Computed values

- ordered ZnS₀.₅Te₀.₅ (#156), Sb_Zn (site 1 of 8), 1 in 24: DFT-PBEsol (remark: doubtful: the moment doesn't fit the electron count, so bands are partly filled on this k-mesh) net spin magnetic moment per cell 0.873 μ_B, largest single-site spin moment (m_max) 0.240 μ_B